Simulation summary

rVV10 gives MoVSe4 in P-6m2 a mean density of states in a window of roughly ±0.4 eV centred on E<sub>F</sub> of 0.265 states/eV per atom, a degree of spin polarisation around E<sub>F</sub> of -30.94 % and a maximum spin magnetic moment on a single atom of 0.877 Bohr magnetons. optB86b-vdW predicts that neutral Au<sub>i</sub> in PtAu<sub>2</sub> in I4/mmm (27-site supercell) (remark: doubtful) has a mean density of states in a window of roughly ±0.4 eV centred on E<sub>F</sub> of 0.584 states/eV per atom. DFT (LDA) predicts that Ag<sub>Hg</sub> (site 1 of 3) in Cd<sub>5</sub>Hg<sub>3</sub>Se<sub>4</sub>Te<sub>4</sub> in Pm (1 of 6 replaced) (remark: doubtful: it includes the strain energy of another functional's geometry) has a ΔE<sub>sub</sub> of 0.7 eV. DFT (PBEsol) gives Fe<sub>Mn</sub> in MnRh<sub>2</sub>Sb in I4/mmm (1 of 8 replaced) a mean density of states in a window of roughly ±0.4 eV centred on E<sub>F</sub> of 0.500 states/eV per atom, a degree of spin polarisation around E<sub>F</sub> of -2.04 %, a M<sub>tot</sub> per cell of 32.28 Bohr magnetons and a maximum spin magnetic moment on a single atom of 3.679 Bohr magnetons. MACE-MPA-0 (machine-learned potential) gives a neutral Cu interstitial in Sn2Si5CGe6 in P1 (28-atom cell, from the pure elements) a formation energy E<sub>f</sub> of 0.1 eV. hybrid DFT (HSE06) predicts that PtCu<sub>2</sub> in I4<sub>1</sub>/amd has a calculated band gap of 0.0 eV. mBEEF gives the MgPtPd<sub>4</sub>(100) surface in Cmmm (7.8 Å thick film) (remark: doubtful: it includes the strain energy of another functional's geometry) a γ<sub>surf</sub> of 1.6 J/m^2. DFT (r2SCAN) predicts that a neutral C vacancy (site 2 of 3) in Hf5TiC6 in P-3m1 (36-atom cell) has an average nearest-neighbor outward relaxation at the defect site of 0.137 Å and a largest displacement magnitude among host-lattice atoms of 0.178 Å. SOGGA predicts that neutral V<sub>Fe</sub> in Ba<sub>2</sub>TiFeO<sub>6</sub> in Fm-3m (40-site supercell) has a mean density of states in a window of roughly ±0.4 eV centred on E<sub>F</sub> of 0.371 states/eV per atom, a degree of spin polarisation around E<sub>F</sub> of -21.14 %, a M<sub>tot</sub> per cell of 8.558 Bohr magnetons and a maximum spin magnetic moment on a single atom of 2.162 Bohr magnetons. HISS gives the MnFe<sub>3</sub>PtNi<sub>3</sub>(010) surface in Imm2 (9.0 Å thick film) a mean density of states in a window of roughly ±0.2 eV centred on E<sub>F</sub> of 0.175 states/eV per atom, a degree of spin polarisation around E<sub>F</sub> of 25.40 % and a maximum spin magnetic moment on a single atom of 4.490 Bohr magnetons. DFT (LDA) gives neutral V<sub>N</sub> (next to 3 Ge and 1 Si) in HfGe<sub>3</sub>Si<sub>2</sub>N<sub>8</sub> in R3m (28-atom supercell, referenced to the pure elements) (remark: doubtful: it includes the strain energy of another functional's geometry) a formation energy E<sub>f</sub> of 4.3 eV. hybrid DFT (HSE06) predicts that the orthorhombic TlO<sub>4</sub>Cl(010) surface (8.6 Å thick film) has an ionization potential of 8.3 eV.